[PBEsol] Pd5CdSe (P4/mmm, #123): electronic DOS in a window of about ±0.2 eV centered on the Fermi energy = 0.275 states/eV per atom
[HSE06] SiC2N4 (Pn-3m, #224): atomic volume = 20.9 Å³/atom
[HSE06] Cs2NaCdF6 (Fm-3m), +2.4% biaxial strain in the (001) plane (remark: without LO-TO splitting): highest phonon wavenumber at q = 0 (without LO–TO splitting) = 458 cm^-1
[HSE06] LiSnP (P63mc, #186): theoretical energy band gap = 0.00 eV
[r2SCAN] K2HfH6 (P-62m): atomic volume = 12.5 Å³/atom
[r²SCAN+D3(BJ)-ATM] YScO4 (Cm, #8) (remark: doubtful: it includes the strain energy of another functional's geometry): heat of formation = -3.21 eV per atom
[PBEsol+U] Al6WO12 (R-3, #148) (remark: doubtful): average electron effective mass = 5.92 m₀
[HSE06] MoNbV4 (F-43m, #216) (remark: doubtful: the average over energy may be far from the value at the Fermi level itself, and can even change the other way): electronic DOS in a window of about ±0.2 eV centered on the Fermi energy = 0.264 states/eV per atom